{"compound": "reaction Rh(EtCp)(chd)* → Rh(EtCp)* + chd* on Rh(111)", "system": "chd: 1,3-cyclohexadiene", "method": "rev-vdW-DF2", "remark": "a much lower path may exist; DFT didn't follow the whole path", "d(Rh–C) at the transition state for the bond being cleaved [Å]": 3.02, "magnitude of the imaginary frequency at the transition state in the rigid-slab approximation [1/cm]": 69, "q_ads(TS), net Bader charge [e]": -0.04, "ZPE correction to E_a,fwd [eV]": -0.11}